| Formula | Symmetry | Case | Theory | Remark | Result |
|---|---|---|---|---|---|
| vanadium monosulfide | P6̄m2 | - | r2SCAN | - | lattice constant a 3.142 Å; c 3.071 Å |
| VHf₃N₄ | Pm3̄m | - | r2SCAN | not the ground state | calculated band-gap energy 0.00 eV |
| Ni₂PtCo₄ | R3m | - | EV93 | - | density of states within about 0.2 eV of the Fermi energy 1.148 states/eV per atom; DOS spin polarization near EF -74.30 %; maximum local spin moment 1.861 μ_B |
| Ga₂Ni₄La₃ | C2/m | - | r2SCAN-L | - | density of states within about 0.4 eV of the Fermi energy 0.802 states/eV per atom |
| GaIn₂As₂Sb | P3̄m1 | (101̄0) facet, thickness t = 3.4 Å | PBEsol | - | workfunction 4.36 eV |
| Mo₃V₃Sb₂ | R32 | - | HSE06 | - | calculated band-gap energy 0.00 eV |
| Zr3TiSe12 | Cm | - | MACE-MPA-0 (machine-learned potential) | doubtful: it includes the strain energy of another functional's geometry | alloy formation enthalpy from the P21/m parent compounds ZrSe₃ and TiSe₃ 6.161 meV/atom |
| SnNi₂U₂ | P4/mbm | (1 0 0) facet, thickness t = 6.7 Å | BEEF-vdW | - | magnetic moment per atom 0.74 μ_B/atom |
| AuInTe2 | I-42m | (001) surface, 20.7 Å film | PBEsol | - | surface energy σ 0.09 J/m² |
| W₂GaCuO₈ | C2/c | v_O× (next to 1 Ga and 1 W), calculated in a cell of 48 atoms | r2SCAN | - | average outward relaxation of the first-neighbor shell around the defect 0.362 Å; maximum atomic displacement in the host lattice 0.544 Å |
| oP10-iron tetraboride | - | - | r2SCAN+rVV10 | - | density of states within about 0.4 eV of the Fermi energy 0.323 states/eV per atom |
| GaIn₆As₇ | Cm | P_As (site 3 of 7), 1 out of 21 | r2SCAN | - | substitution energy E_sub 0.03 eV |
| Cd₃MgSTe₃ | R3m | v_Cd× (next to 1 S and 3 Te), calculated in a cell of 32 atoms | LDA | doubtful | total magnetization of the cell 0.116 μ_B; maximum local spin moment 0.018 μ_B |
| CsRbLi4Sb2 | Pmm2 | neutral Sb vacancy (site 2 of 2), 32-atom cell | r2SCAN+D3(BJ)-ATM | doubtful: the moment doesn't fit the electron count, so bands are partly filled on this k-mesh | total magnetization of the cell 0.750 μ_B; maximum local spin moment 0.043 μ_B |
| ordered Sn₀.₁₂₅Si₀.₈₇₅C | C2 | B_C (site 1 of 4), 1 out of 24 | PET-MAD-S 1.6 (machine-learned potential) | - | substitution energy E_sub 1.82 eV |
| BiKSSe | R3m | (112̄0) facet, thickness t = 6.2 Å | LDA | - | electron affinity 3.61 eV |